Compound	System	Method	Remark	Gibbs free energy of the second intermediate (adduct) relative to the separated reactants at 25 °C [kJ mol⁻¹]	ΔG_TS2 relative to the free reactants (Si-N breaking, T = 25 °C) [kJ mol⁻¹]
the aqueous cleavage of the Si-N bond of Si(NHSiH3)(NH2)2-NH2 (a cluster model of silicon nitride) by water	3 further explicit waters, in pure water, associative path	PBE0-D3(BJ)/SMD//B3LYP-D4	this method missed its lab check	-9.6	-3.1